r2SCAN run on Ga1 In1 O2 (R-3m), neutral missing O atom, oxygen chemical potential at its upper limit finished: energy of formation = 4.52 eV
r2SCAN run on La2SiN3 (Cmce), neutral N vacancy, N-rich finished: energy of formation = 3.59 eV
r²SCAN+U run on Ni1 O8 V3 (P1), neutral missing Ni atom, nickel chemical potential at its upper limit finished: energy of formation = 2.94 eV
r2SCAN run on As2 Cu1 Pb1 S5 Tl1 (P-1), neutral missing S atom, sulfur chemical potential at its upper limit finished: energy of formation = 1.24 eV